compound, space group, functional, remark, maximum zone-center phonon frequency (no LO-TO splitting) [cm^-1]
PdCoMn₂Sb₂, R3m, PET-OMat-S (machine-learned potential), without LO-TO splitting, 231
ordered HgSe₀.₄Te₀.₆, I4̄m2, GGA-PBE, without LO-TO splitting, 143